DFT results

Task: estimate the DD-r²SCANH result for orthorhombic CsPbBr3.
Answer: calculated bandgap 4.8 eV

Task: estimate the DFT (PBEsol) result for cubic perovskite CsCaCl3 (Pm-3m, cubic).
Answer: calculated bandgap 5.4 eV